crystal & method & remark & 0 K thermochemical limit for the reaction [eV] \\
\hline
the gas-phase dissociative ionization e⁻ + BCl(AsH3) → B(AsH3)⁺ + Cl + 2 e⁻ & r2SCAN-D4//ωB97X-D3(BJ) & not checked against measurements; the neutral has a lower form & 11.92 \\
the gas-phase dissociative ionization e⁻ + SeOF → SeO + F⁺ + 2 e⁻ & B2GP-PLYP-D3(BJ)//ωB97X-D3(BJ) & not checked against measurements & 20.66 \\
gas-phase ion-pair formation e⁻ + SnCl3(OiPr) → SnCl3⁻ + OiPr⁺ (rearranged) + e⁻ & ωB97M-V//ωB97X-D3(BJ) & not checked against measurements & 4.62 \\
gas-phase electron-impact dissociative ionization e + CF3Br → CF2Br⁺ + F + 2e & ωB97M-V//ωB97X-D3(BJ) & - & 13.51 \\
the gas-phase dissociative electron attachment e⁻ + PbCl → Pb⁻ + Cl & PBE0-D3(BJ)//ωB97X-D3(BJ) & not checked against measurements & 2.76 \\
the gas-phase dissociative electron attachment e⁻ + SnCl2Br2 → SnClBr2⁻ + Cl & r2SCAN-D4//ωB97X-D3(BJ) & not checked against measurements & -0.51 \\
gas-phase dissociative electron attachment e⁻ + V(OiPr) → V + OiPr⁻ & B2GP-PLYP-D3(BJ)//ωB97X-D3(BJ) & not checked against measurements; a ground state's spin is unsure & 2.05 \\
gas-phase dissociative ionization e⁻ + TiCpCl3 → TiCpCl2⁺ + Cl + 2 e⁻ & B2GP-PLYP-D3(BJ)//ωB97X-D3(BJ) & not checked against measurements & 11.33 \\